Computed values

r2SCAN+rVV10 predicts that C6H15Cl3N3Sc (P21/m) has a bulk modulus of 10 GPa.
r²SCAN predicts that orthorhombic Al2Ga2O9Sb2 (Pbam, no. 55) has a bulk modulus of 120 GPa.